First-principles data

O3 on hydroxyl-covered monoclinic HfO2 (-111) with μ1-OH, bridging OH and H2O densities of 2.3, 2.3 and 2.3 nm⁻², respectively, not dissociated, surface concentration 0.76E14 cm-2 / r²SCAN+rVV10 / shortest O(adsorbate)-Hf(surface) bond length 2.35 Å / largest O-O bond length change upon adsorption 0.048 Å